Computed values

* dissociation of adsorbed SiH3N(CH3)2 into SiH2N(CH3)2* and H* on Si-terminated MoSi2(112) (tetragonal phase) bearing 1.8 C6H6 per nm², simulation cell of 1.65 nm² in the surface plane: optB88-vdW//rev-vdW-DF2 (remark: the same calculation in rev-vdW-DF2 missed its lab check on clean surfaces' barriers; the barrier may be too high, as the path starts above the reactants' lowest state; the clean surface's cell may differ in width) coverage-induced shift of the transition-state energy from its clean-surface value, both relative to the gas phase 0.67 eV
* reaction H2* → 2 H* on CH3-precovered (8.5 nm⁻²), Al/Ni-terminated NiAl(110), simulation cell of 0.94 nm² in the surface plane: RPBE//rev-vdW-DF2 (remark: DFT didn't follow the whole path; it binds differently on the clean surface) coverage-induced shift of the transition-state energy from its clean-surface value, both relative to the gas phase 0.80 eV